Calculated properties

Compound & Space group & System & Theory & Remark & Mean electron effective mass [m_e] & expt. \\
\hline
Ga2SeS & P63mc & -1.5% biaxial strain in the (0001) plane & BLYP+D3(BJ) & doubtful & 0.14 & - \\
Ba2SnZrO6 & P4/mmm & - & DFT-PBE & - & 0.39 & - \\
beta-Si3N4 & P63/m & +2.4% uniaxial strain along [1-100] & DFT-PBEsol & doubtful & 0.50 & Si3N4 (amorphous): electron mass = 0.5 m_e (film, approximate value) \\
CuGaC$_{2}$O$_{6}$ & R$\bar{3}$, no. 148 & - & revPBE & - & 0.87 & - \\
W2Mo2Se7Te & P3m1 & - & GFN1-xTB (tight binding) & - & 0.93 & - \\
alpha-GeS & - & - & GLLB-SC & - & 0.28 & - \\
TiO2 & Fd-3m & -1.5% biaxial strain in the (110) plane & GFN1-xTB (tight binding) & - & 1.72 & unstrained TiO2 (anatase, I41/amd): electron mass = 1 m_e (single crystal) \\
GaB2P3 & I-4m2 & - & DFT (LDA) & doubtful: the gap is so narrow that the bands may be inverted & 0.33 & - \\
periclase (MgO) & - & under 3 GPa & DFT-r2SCAN & - & 0.37 & - \\
Sr$_{2}$PbZrO$_{6}$ & Fm$\bar{3}$m, no. 225 & under 2.5 GPa & SCAN & - & 0.38 & - \\
Al$_{2}$B$_{3}$N$_{4}$P & Imm2, no. 44 & - & revTPSS & - & 0.50 & - \\
BaPbTi$_{2}$O$_{6}$ & Fm$\bar{3}$m, no. 225 & - & DFT-PBEsol & doubtful & 0.60 & - \\